{"compound": "La2MnZnN", "space_group": "P4/mmm, no. 123", "method": "PBEsol", "density of states within about 0.4 eV of the Fermi level [states/eV per atom]": 0.712, "largest spin moment on one atom [μB]": 2.257}
{"compound": "NbSn2PtTe8", "space_group": "P2/m, no. 10", "method": "SCAN", "density of states within about 0.4 eV of the Fermi level [states/eV per atom]": 0.522}
{"compound": "AcCoOsO6", "space_group": "P312, no. 149", "method": "PBEsol", "density of states within about 0.4 eV of the Fermi level [states/eV per atom]": 0.478, "spin polarisation near the Fermi level [%]": 35.88, "largest spin moment on one atom [μB]": 0.927}
{"compound": "SnPt3Se8", "space_group": "P-3m1, no. 164", "system": "Nb on the Pt site (site 1 of 2), sublattice concentration 1/9", "method": "HSE06+D3(BJ)", "density of states within about 0.4 eV of the Fermi level [states/eV per atom]": 0.142}
{"compound": "AlB2-type niobium diboride", "method": "LDA", "density of states within about 0.4 eV of the Fermi level [states/eV per atom]": 0.332}
{"compound": "MnRhSi", "space_group": "Pnma, no. 62", "system": "Ni on the Rh site, Ni doping level: 25%", "method": "r2SCAN", "density of states within about 0.4 eV of the Fermi level [states/eV per atom]": 0.366, "spin polarisation near the Fermi level [%]": -37.04, "net spin moment of the cell [μB]": 14.65, "largest spin moment on one atom [μB]": 3.664}
{"compound": "HfCrN", "space_group": "P4/nmm, no. 129", "method": "r2SCAN", "remark": "doubtful: the cells may be in different spin or electronic states, so their differences needn't come from the stated change", "density of states within about 0.4 eV of the Fermi level [states/eV per atom]": 0.475}
{"compound": "Sc2Zr2Ag", "space_group": "I4/mmm, no. 139", "system": "neutral Sc antisite on the Zr site, supercell of 25 atoms", "method": "r²SCAN+D3(BJ)-ATM", "density of states within about 0.4 eV of the Fermi level [states/eV per atom]": 1.173}
{"compound": "YCo2SiP", "space_group": "I4mm, no. 107", "system": "Ni on the Co site, sublattice concentration 1/10", "method": "HSEsol", "density of states within about 0.4 eV of the Fermi level [states/eV per atom]": 0.278, "spin polarisation near the Fermi level [%]": 4.47, "net spin moment of the cell [μB]": 8.038, "largest spin moment on one atom [μB]": 1.066}
{"compound": "Rh4Ge3Si", "space_group": "Pm", "system": "As substituting for Ge (site 3 of 3), 1 in 12", "method": "r2SCAN", "density of states within about 0.4 eV of the Fermi level [states/eV per atom]": 0.409}
{"compound": "Zr6N", "space_group": "C2/m, no. 12", "system": "As on the N site, sublattice concentration 1/4", "method": "PBEsol", "density of states within about 0.4 eV of the Fermi level [states/eV per atom]": 0.985}
{"compound": "PdAu3Ag5Sn3", "space_group": "P3m1, no. 156", "system": "Pt on the Pd site, sublattice concentration 1/4", "method": "HSE06", "density of states within about 0.4 eV of the Fermi level [states/eV per atom]": 0.287}
{"compound": "Nb2Rh9Zn", "space_group": "P4/mmm, no. 123", "method": "TPSS", "density of states within about 0.4 eV of the Fermi level [states/eV per atom]": 0.843}
{"compound": "MgRuAs", "space_group": "Pnma, no. 62", "system": "neutral Mg antisite on the Ru site, supercell of 24 atoms", "method": "r²SCAN+SOC", "density of states within about 0.4 eV of the Fermi level [states/eV per atom]": 0.390}
{"compound": "Pd7InSb2As2", "space_group": "C2/m, no. 12", "system": "neutral Sb self-interstitial, supercell of 48 atoms", "method": "r²SCAN+D3(BJ)", "density of states within about 0.4 eV of the Fermi level [states/eV per atom]": 0.332}
{"compound": "AuSnSb2", "space_group": "I-42d", "system": "In substituting for Sn, 1 in 8", "method": "r²SCAN+SOC", "density of states within about 0.4 eV of the Fermi level [states/eV per atom]": 0.444}